Computed values

- Au4Pb4BiSb3 (space group P-43m, no. 215): r2SCAN (remark: doubtful) mean density of states in a window of roughly ±0.4 eV centred on EF 0.295 states/eV per atom
- Hf2N2S (space group P63/mmc, no. 194): HSE06 electron band mass 0.42 m_0